Computed values

SCAN+rVV10 gives MoMn<sub>2</sub>B<sub>4</sub> [Immm] (remark: doubtful: it includes the strain energy of another functional's geometry) a formation energy from the elements of -0.44 eV per atom.
HSE06 hybrid DFT gives Ag<sub>5</sub>Al<sub>2</sub> [I4/mmm] (pressure: 2.5 GPa) an average DOS within approximately ±0.2 eV of the Fermi level of 0.203 states/eV per atom.
r2SCAN meta-GGA predicts that Mg2Co2Ge [P4/mbm] (remark: doubtful; without LO-TO splitting) has a highest-frequency Γ mode without LO–TO splitting of 330 cm-1.
HSE06 hybrid DFT predicts that CrMoB<sub>2</sub> [Amm2] has a calculated E<sub>gap</sub> of 0.00 eV.
HSE06+D3(BJ) gives Sn<sub>3</sub>Se<sub>4</sub>Te<sub>2</sub> [P3m1] (remark: doubtful: it includes the strain energy of another functional's geometry) a formation energy from the elements of -0.08 eV per atom.
HSE06 hybrid DFT gives Cs2SeS2 [Cmc21] (-3% uniaxial strain along [001]) a cell parameter a of 7.922 Å, a cell length b of 11.26 Å, a c-axis lattice parameter of 8.084 Å, a density ρ of 3.767 g cm⁻³, a mean nearest-neighbour distance of 2.744 Å and a shortest S–X distance (X in the first shell) of 2.214 Å.
r2SCAN+D3(BJ) predicts that C<sub>18</sub>H<sub>12</sub>N<sub>2</sub>S<sub>2</sub> [P-1] (pressure: 8 GPa) has a cell volume per atom of 8.1 Å^3/atom.
DFT (PBEsol) predicts that CsHgScF6 [P312] has a cell volume per atom of 20.7 Å^3/atom.
HSE06 hybrid DFT gives MnPtRh<sub>2</sub> [P4/mmm] (pressure: 2.5 GPa) a cell volume per atom of 14.1 Å^3/atom.
r2SCAN meta-GGA gives double perovskite Sr<sub>2</sub>AlTaO<sub>6</sub> [Fm-3m] (remark: doubtful: two programs disagree under PBEsol) an extinction coefficient at 193 nm of 0.827.
TPSS predicts that VRe [P21/m] has a calculated E<sub>gap</sub> of 0.00 eV.
PET-MAD-S 1.6 (machine-learned potential) predicts that ordered HfGa<sub>0.5</sub>Al<sub>1.5</sub> [R-3m] has a minimum optical phonon frequency ω<sub>min</sub> at the Γ point (imaginary modes negative) of 117.4 cm-1.